Simulation summary

Q: What does r²SCAN give for Ga₂PdY [Cmcm, #63]?
A: The D_calc is 7.58 g/cm³, the decomposition energy ΔEd (compound minus competing phases) is -22 meV atom⁻¹, the atomization energy per atom is 4.33 eV atom⁻¹ and the Fermi-level density of states is 0.38 per eV per atom.

Q: What does r²SCAN give for FeMnNS [Pna2₁, #33]?
A: The D_calc is 4.36 g/cm³, the decomposition energy ΔEd (compound minus competing phases) is 69 meV atom⁻¹ and the atomization energy per atom is 4.48 eV atom⁻¹.

Task: estimate the r²SCAN result for zircon-type yttrium orthovanadate.
Answer: D_calc 4.24 g/cm³, decomposition energy ΔEd (compound minus competing phases) -203 meV atom⁻¹ and atomization energy per atom 6.64 eV atom⁻¹
Experimentally, it has a density of 4.23 g/cm³ (single crystal, 300 K).

Q: What does r2SCAN+rVV10 give for Ag₃YTe₃ [R-3, #148]?
A: The D_calc is 6.94 g/cm³, the decomposition energy ΔEd (compound minus competing phases) is 12 meV atom⁻¹ and the atomization energy per atom is 3.68 eV atom⁻¹.

Q: What does r²SCAN give for HgMg₂Te₃ [I-4m2, #119]?
A: The D_calc is 5.09 g/cm³, the decomposition energy ΔEd (compound minus competing phases) is 10 meV atom⁻¹ and the atomization energy per atom is 2.55 eV atom⁻¹.

Task: estimate the r²SCAN result for CaSn3 [Pm-3m].
Answer: D_calc 6.18 g/cm³, atomization energy per atom 3.32 eV atom⁻¹ and Fermi-level density of states 0.236 per eV per atom
In experiments on it, the density is 5.989 g/cm³ (298 K).

Task: estimate the r²SCAN result for Bi₃Pr₃Li₆Te₄O₂₄ [I4₁32, #214].
Answer: D_calc 6.56 g/cm³ and decomposition energy ΔEd (compound minus competing phases) 0 meV atom⁻¹

Task: estimate the r²SCAN result for Tc₂N [P6₃/mmc, #194].
Answer: D_calc 10.44 g/cm³, decomposition energy ΔEd (compound minus competing phases) -27 meV atom⁻¹, atomization energy per atom 5.98 eV atom⁻¹ and Fermi-level density of states 0.46 per eV per atom